First-principles data

W(110) with 0.5 ML O in threefold hollows, (2×1), recoil ejection of W from the surface, outward normal kick of 11.22 eV, W site with 10 W-W and 1 W-O bonds to the surface, 1.20 Å down from the uppermost atom, 1.13 nm² surface cell at 0 K, one trajectory; r2SCAN molecular dynamics; force pulling the W atom back toward the surface at 16.01 fs 4.62 eV/Å; force pulling the W atom back toward the surface at 33.68 fs 2.98 eV/Å; force pulling the W atom back toward the surface at 51.68 fs 3.26 eV/Å; force pulling the W atom back toward the surface at 72.68 fs 2.39 eV/Å; force pulling the W atom back toward the surface at 96.68 fs 2.09 eV/Å; force pulling the W atom back toward the surface at 123.68 fs 2.92 eV/Å